Simulation summary

fluorinated β-Ga2O3(010) (2.9 nm⁻² terminal F, 8.7 nm⁻² bridging F), etch step HCl(g) → Cl (on 1 Ga) + H (on 1 O) (HCl splitting its H-Cl bond, starting over Ga and O), 1.37 nm² cell by r2SCAN+rVV10 (remark: the surface is metastable, as it has a lower form) => E_HOMO − E_vac of the slab before reaction -8.95 eV, energy of the lowest unoccupied state of the initial slab, referenced to vacuum -5.68 eV, μ_⊥(TS) − μ_⊥(initial surface) per cell, positive toward the vacuum 0.07 e Å
fluorinated (111) surface of bixbyite In2O3 (10.1 F per nm²), etch step *InF4 + HF(g) → *InF4-F + H (on 1 F) (HF splitting its H-F bond), 1.78 nm² cell by r2SCAN+rVV10 (remark: one edge is a state of the slab's back; the surface has many forms, and lower ones may exist) => E_HOMO − E_vac of the slab before reaction -7.67 eV, energy of the lowest unoccupied state of the initial slab, referenced to vacuum -6.16 eV
a-SiO2 (4.1 OH/nm²), reaction O-H* + O-Y(MeCp)2* → (O)2Y(MeCp)* + MeCpH (later ligand exchange; following O-H* + Y(MeCp)3 → O-Y(MeCp)2* + MeCpH; the grafted Y is bonded to one O and one OH of the surface), 1.45 nm² cell by r2SCAN+rVV10 (remark: one patch of a glass that a learned potential made) => E_HOMO − E_vac of the slab before the reaction step -5.73 eV, E_LUMO of the slab vs. vacuum (before the step) -1.91 eV, change in the slab's outward dipole per supercell on going from the initial surface to the saddle point 0.36 e Å, Hirshfeld partial charge of the reacting Y at the TS 0.77 e
bare AlN(10-10), etch step *AlBr + HBr(g) → *AlBr-Br + H (on 1 N), where Br is shared with Al (HBr splitting its H-Br bond; once the site has reacted with 1 HBr), 0.93 nm² cell by r2SCAN+rVV10 => E_HOMO − E_vac of the slab before reaction -6.24 eV, energy of the lowest unoccupied state of the initial slab, referenced to vacuum -3.27 eV
Si0.5Ge0.5(100)-(2×1), with one H on each dimer atom, etch step (*Si)2(*SiH)Ge(OH) + H2O(g) + H2O(g) → (*Si)2Ge(OH)2 + *SiH2 + H2O(g) (H2O breaking the Ge-Si dimer bond, with a second H2O as the proton's relay), at the Ge that starts bonded to O at 1.81, Si at 2.40, Si at 2.41 and Si at 2.46 Å, whose 2.46 Å bond breaks, 1.22 nm² cell by r2SCAN+rVV10 (remark: its k-points omit Γ, so the gap may be too wide; one random arrangement of the alloy) => E_HOMO − E_vac of the slab before reaction -5.11 eV, energy of the lowest unoccupied state of the initial slab, referenced to vacuum -3.45 eV, E_HOMO of the reacted slab (E_vac = 0, any gas product removed) -4.93 eV, vacuum-aligned lowest unoccupied level of the product slab, free of gaseous products -3.23 eV
hydroxylated monoclinic ZrO2(-111), with 4.5 bridging OH per nm², reaction O-Zr(OtBu)3* + H2O → O-Zr(OH)(OtBu)2* + tBuOH (co-reactant's ligand exchange; following O-H* + Zr(OtBu)4 → O-Zr(OtBu)3* + tBuOH; the grafted Zr is bonded to two O of the surface), 1.33 nm² cell by r2SCAN+rVV10 => E_HOMO − E_vac of the slab before the reaction step -5.96 eV, E_LUMO of the slab vs. vacuum (before the step) -1.59 eV, change in the slab's outward dipole per supercell on going from the initial surface to the saddle point 0.05 e Å